DFT results

With DFT (r2SCAN), we obtain for Li5BiO5 (C2/m) a mean Bader charge (Li) of 0.90 e, a mean Bader charge (Bi) of 2.62 e and a mean Bader charge (O) of -1.42 e.

With DFT (r2SCAN), we obtain for IrNb4Rh3 (Pmmm, No. 47) a plasma frequency of 6.95 eV, a rms Fermi velocity of 6.13 ×10⁵ m/s, a resistivity times mean free path of 6.65 ×10⁻¹⁶ Ω m², a lowest plasma frequency of 6.17 eV, a highest plasma frequency of 7.32 eV and a resistivity times mean free path along best axis of 6.03 ×10⁻¹⁶ Ω m².